{"formula": "initially bare rutile GeO2(110) surface at HF coverage of 2.8 nm⁻²", "case": "surface unit cell of 1.07 nm²", "xc": "r2SCAN+rVV10", "remark": "sensitive to the slab's thickness", "mean Bader charge (added H bonded to 1 O) [e]": 0.65, "mean H-O bond length (added H bonded to 1 O) [Å]": 0.979}
{"formula": "bare Ir(111) following oxygen adsorption, 5.2 × 10¹⁴ cm⁻² O added", "case": "surface unit cell of 0.76 nm²", "xc": "r2SCAN+rVV10", "mean Bader charge (added O bonded to 3 Ir, in an fcc hollow) [e]": -0.80, "mean O-Ir bond length (added O bonded to 3 Ir, in an fcc hollow) [Å]": 2.040}